Ba<sub>3</sub>Ta<sub>2</sub>O<sub>5</sub>N<sub>2</sub> in Cmc2<sub>1</sub> / r²SCANh / energy of formation: -2.73 eV per atom
YMg<sub>7</sub> in P-6m2 / r2SCAN / energy of formation: 0.00 eV per atom
PbSnC<sub>4</sub>N<sub>2</sub>H<sub>16</sub>I<sub>6</sub> in P1 / optB86b-vdW / energy of formation: -0.33 eV per atom
Cs<sub>4</sub>Zn<sub>2</sub>SnGeTe<sub>8</sub> in Cc / r²SCAN+rVV10 / energy of formation: -0.78 eV per atom
Au<sub>4</sub>Ga<sub>3</sub> in I-43d / r2SCAN / energy of formation: -0.10 eV per atom
TlMn3AuTe4 in Ima2 / r²SCAN+rVV10 / energy of formation: -0.42 eV per atom
SnAs<sub>2</sub>S<sub>2</sub> in R-3m / r²SCAN+rVV10 / energy of formation: -0.31 eV per atom
cubic RbBiO<sub>3</sub> / optB88-vdW / energy of formation: -1.26 eV per atom
In<sub>4</sub>Ta<sub>4</sub>MoSe<sub>10</sub> in Amm2 / rev-vdW-DF2 / energy of formation: -0.65 eV per atom
HfTaN<sub>2</sub> in Pbcm / r2SCAN / energy of formation: -1.54 eV per atom
DyAlO<sub>3</sub> in P6<sub>3</sub>/mmc / r2SCAN / energy of formation: -3.55 eV per atom [measured: DyAlO3 (perovskite, Pnma): formation enthalpy = -1794.6 kJ/mol (298 K)]
Nd3Ni2Ta3O14 in C2 / r²SCAN+U / energy of formation: -3.11 eV per atom
AgPtRhO<sub>4</sub> in P2/m / r2SCAN / energy of formation: -0.59 eV per atom
V<sub>6</sub>PtBe in Pm-3 / r2SCAN / energy of formation: -0.27 eV per atom
Li2MgB2 in R-3m / r²SCAN+rVV10 / energy of formation: -0.13 eV per atom
MgIrIn in P4<sub>2</sub>/mnm / r2SCAN / energy of formation: -0.42 eV per atom
Lu<sub>2</sub>IrB<sub>2</sub> in P4/mbm / r2SCAN / energy of formation: -0.71 eV per atom
W<sub>15</sub>Te<sub>6</sub>Se<sub>10</sub>S<sub>14</sub> in Cm / HSE06+D3 / energy of formation: -0.65 eV per atom
Cs<sub>4</sub>ZnPbBi<sub>2</sub>Te<sub>2</sub> in Pccm / HSE06 / energy of formation: -0.66 eV per atom
CoMnSe<sub>2</sub> in I-42d / HSEsol / energy of formation: -0.83 eV per atom
In<sub>3</sub>Te in R-3m / r²SCAN+rVV10 / energy of formation: -0.17 eV per atom
Bi<sub>8</sub>WMo<sub>2</sub>TeO<sub>24</sub> in P2<sub>1</sub> / r2SCAN / energy of formation: -1.64 eV per atom
Sn<sub>3</sub>WO<sub>6</sub> in P2<sub>1</sub>/m / r2SCAN / energy of formation: -1.71 eV per atom
Mg<sub>2</sub>Sc<sub>4</sub>Zr<sub>3</sub>N<sub>9</sub> in Immm / r2SCAN / energy of formation: -1.92 eV per atom